Simulation summary

With r2SCAN+rVV10, we obtain for As substituting for S (site 5 of 8) in HgZn3S4 in Pm (1 in 16) (remark: doubtful: the moment doesn't fit the electron count, so bands are partly filled on this k-mesh) a calculated max. energy gap near EF of 0.948 eV and a calculated occupied-unoccupied gap of 0.000 eV.